DFT results

When a recoil event initiated on the aluminum sublattice of AlAs (aluminum arsenide) (space group No. 216) (struck atom bonded to 4 As, 144 atoms per cell, 0 K, momentum transfer along [-1 -0.72 0.65], 11° off the direction to a bonded atom, As lying 2.4 Å downrange at a lateral offset of 0.5 Å) is calculated with r2SCAN molecular dynamics (remark: not checked against measurements), the stored energy of the relaxed damage for a recoil energy of 22.6 eV is 7.78 eV and the stored energy of the relaxed damage for a recoil energy of 24.8 eV is 8.19 eV.
We ran HSE06 on r2SCAN geometries on a recoiling Mo atom in MoS2 (2H polytype, bonded to 6 S, 150-atom cell at 0 K, at r2SCAN+rVV10's lattice, kicked along [-1 0.5 0.5 0.29], 24° from pointing at a bonded neighbour, on a line that passes 1.0 Å from the S atom 2.2 Å ahead, one trajectory after a recoil of 20.6 eV) (remark: not checked against measurements; run without spin, though a magnetic state lies lower) and found that its stored energy E_stored of the displacement damage after structural relaxation is 9.38 eV.